Simulation summary

interstitial O near the interface of SiO₂ on the polar faces of GaN, 0.1 Å into the GaN from interface 1, the Ga face, (0001), of GaN against SiO2, bonded to 2 Si at charge 0, bonded to 2 Ga at charge -2 by DFT-HSE06 (remark: one site in one model; the defect moves or rebonds away from this site; this method missed its lab check) => ε(0/-1) − E_VBM, GaN 2.06 eV, (0/-1) charge transition level below the CBM of GaN 1.15 eV, thermodynamic transition level ε(0/-1) relative to the valence band maximum of amorphous SiO₂ 3.11 eV, trap depth below the conduction band of amorphous SiO₂, 0/-1 transition 4.36 eV
V_O near the HfO₂/GaN(0001) interface, 3.0 Å into the amorphous HfO2 from interface 1, the Ga face, (0001), of GaN against HfO2, at a site bonded to 3 Hf by HISS (remark: one site in one model; one charge is only metastable; the glass itself may hold the carrier; includes a wider rearrangement of the stack; the defect moves or rebonds away from this site; a lower structure may be missing; the same calculation in HSE06 missed its lab check) => ε(+2/+1) − E_VBM, GaN 4.33 eV
Si on Ga's site with added H near the interface of Al2SiO5 on GaN(0001), 3.5 Å into the GaN from interface 1, the Ga face, (0001), of GaN against Al2SiO5 by HISS (remark: one site in one model; the passivant doesn't stay bonded at the defect; the same calculation in HSE06 missed its lab check) => ε(+2/0) − E_VBM, GaN 2.88 eV
V_N near the Si₃N₄/GaN interface on the polar faces of GaN, 3.7 Å into the amorphous Si3N4 from interface 2, the N face, (000-1), of GaN against Si3N4, at a site bonded to 3 Si by DFT-HSE06 (remark: one site in one model; includes a wider rearrangement of the stack; the carrier is trapped on other atoms nearby; not converged with the cell's size; this method missed its lab check) => ε(+1/0) − E_VBM, GaN 1.32 eV, (+1/0) charge transition level below the CBM of GaN 1.89 eV, thermodynamic transition level ε(+1/0) relative to the valence band maximum of amorphous Si₃N₄ 0.93 eV, trap depth below the conduction band of amorphous Si₃N₄, +1/0 transition 3.51 eV, ε(0/-1) − E_VBM, GaN 1.69 eV, (0/-1) charge transition level below the CBM of GaN 1.52 eV